Computed values

When Cu5W(10-10) [P6322, #182] (7.7-Å-thick slab) is calculated with SCAN, the work function is 4.20 eV.

We ran PBE+D3(BJ) on a neutral hafnium-on-tin antisite in HfS4Sn [P-3m1, #164] (24 atoms/cell) and found that its mean outward shift of the defect site's first shell of neighbours is -0.013 Å and its largest shift of a host atom is 0.016 Å.

When FeNi(11-20) [R-3m, #166] (3.7-Å-thick slab) is calculated with GGA-PBE, the net magnetic moment is 1.78 μB/atom.

We ran r²SCAN on Cu5Ni2(100) [C2/m, #12] (12.3-Å-thick slab) and found that its surface energy is 2.00 J/m2.

We ran LAK on a neutral Ni-on-Pd antisite in PdNiP [P31m] (27-atom cell, from the pure elements) (remark: doubtful: it includes the strain energy of another functional's geometry) and found that its formation energy is -0.26 eV.

When O3SnZn(001) [C2/m, #12] (5.9-Å-thick slab) is calculated with PBE+D3(BJ), the ionization energy is 7.35 eV.

We ran GGA-PBEsol on YScNb2O8 [P2] (remark: doubtful) and found that its mean electron effective mass is 2.03 m_e.

When a neutral missing scandium atom (site 2 of 2) in In2N5Sc2Y [Cm, #8] (30 atoms/cell) is calculated with GGA-PBE (remark: doubtful: the moment doesn't fit the electron count, so bands are partly filled on this k-mesh), the net spin moment of the cell is 1.652 μB and the largest spin moment on one atom is 0.109 μB.

When Al6TiW [C2/m, #12] is calculated with EAM (force field) (remark: doubtful: it relaxed to a cell whose proportions differ from the given one's by over 8%), the volume is 16.8 Å³/atom.

In the lab, PbS (Fm-3m) shows an ionisation energy of 5 eV (photoemission threshold). When the (001) surface plane of galena (PbS) [Fm-3m, #225] (8.9-Å-thick slab) is calculated with GGA-PBEsol, the ionization energy is 4.43 eV.

We ran HSE06@PBE on GaInN2(11-20) [P3m1, #156] (8.4-Å-thick slab) and found that its electron affinity is 4.43 eV.

When a neutral missing zinc atom in Mg2O3Zn [P21/m, #11] (24-atom host supercell, chemical potentials taken from the elemental phases) is calculated with r²SCAN, the formation energy is 5.84 eV.

We ran DFT-LDA on BiO6Pb2Sc [Amm2, #38] (remark: doubtful: the k-points may have missed a band edge, or a crossing of bands) and found that its calculated band gap is 0.15 eV.

Experiment gives Se2Si (phase not stated) a formation enthalpy of -0.6136 eV/atom (single crystal, 298.15 K, fluorine combustion calorimetry). When Se2Si [Fdd2, #43] is calculated with LAK (remark: doubtful: it includes the strain energy of another functional's geometry), the formation energy is -0.42 eV/atom.

We ran GGA-PBE on a (010) film of InAlN2 (about 12 Å thick (on the ordered crystal's own axes), with Y for the outermost In) and found that its ionization energy is 3.02 eV.

We ran GGA-PBE on CNZr2(110) [P4/mmm, #123] (11.6-Å-thick slab) and found that its work function is 2.89 eV.

In the lab, bulk Ga0.5In0.5Sb (alloy, F-43m) shows a band gap of 0.43 eV. When CuPt-ordered GaInSb2(11-20) (9.1-Å-thick slab) is calculated with GGA-PBE, the calculated band gap is 0.62 eV.

We ran HSE06@PBE on Mg2S3Zn(11-20) [P-3m1, #164] (9.1-Å-thick slab) and found that its calculated smallest direct gap is 2.048 eV.

We ran PBE0 on In2PSb [Cm, #8] (remark: doubtful: the step to a band edge, which was taken from another method's bands, may not hold here) and found that its calculated band gap is 0.00 eV.

We ran SevenNet-0 (machine-learned potential) on a neutral missing carbon atom (site 1 of 3) in C3Ta4 [R3m, #160] (C-rich environment, 28 atoms per supercell) and found that its formation energy is 1.05 eV.

When sulfur-site phosphorus in cooperite (PtS) ((001)-oriented, in-plane biaxial strain of -0.75%, 1 of 16 sites doped) is calculated with SevenNet-0 (machine-learned potential), the substitution energy is -0.23 eV.

When SnSi3Ge4 [P3m1] is calculated with DFT-LDA, the lattice constant a is 3.967 Å and the lattice constant c is 13.14 Å.

We ran r2SCAN+rVV10 on a neutral S vacancy (next to 3 Ta) in TaMoS4 [P-6m2] (24-atom cell, from the pure elements) (remark: doubtful: it includes the strain energy of another functional's geometry) and found that its formation energy is 2.98 eV.

In the lab, Rh (Fm-3m) shows a work function of 4.72 eV (thermionic). When the (10-11) surface of hcp Rh [P63/mmc] (8.2 Å film) is calculated with optB88-vdW, the work function is 5.41 eV.